{"formula": "NbWCo6", "sg": "P-6m2", "case": "-2.4% biaxial strain in the (0001) plane", "xc": "r²SCAN+rVV10", "density of states within about 0.2 eV of the Fermi level [states/eV per atom]": 0.877}
{"formula": "TaVO4", "sg": "Cmmm, no. 65", "case": "in the TaNbO4 lattice", "xc": "GGA-PBEsol", "density of states within about 0.2 eV of the Fermi level [states/eV per atom]": 0.484, "spin polarisation near the Fermi level [%]": 81.52, "largest spin moment on one atom [μB]": 1.323}
{"formula": "Li2MgPb", "sg": "Fm-3m, no. 225", "xc": "SCAN", "density of states within about 0.2 eV of the Fermi level [states/eV per atom]": 0.230, "mean Fermi velocity [10⁵ m/s]": 9.136}
{"formula": "Ti2GaAl", "sg": "Cmmm", "case": "-0.75% biaxial strain in the (100) plane", "xc": "GGA-PBE", "density of states within about 0.2 eV of the Fermi level [states/eV per atom]": 0.824, "mean Fermi velocity [10⁵ m/s]": 3.291, "energy relative to the unstrained cell [meV/atom]": 1.343, "mean in-plane stress, positive in tension [GPa]": -1.668}